Computed values

With GGA-PBEsol, we obtain for a (101) slab of Nb5S4 in I4/m, No. 87 (12.5 Å thin film) an E_vac − EF of 3.7 eV.
Calculations on N_i^{×} in Mo4C3Si in Pmm2, No. 25 (32-site supercell) with r²SCAN yield a N(E) within ~0.4 eV of EF of 0.312 states/eV per atom.
With GGA-PBEsol, we obtain for a (010) slab of AgZnGaS3 in Cm, No. 8 (3.8 Å thin film) an electron affinity χ of 3.6 eV.
Calculations on the (001) surface of TaPt3Ni in C2/c (4.4 Å film) with SevenNet-0 (machine-learned potential) yield a γ_surf of 1.4 J/m2.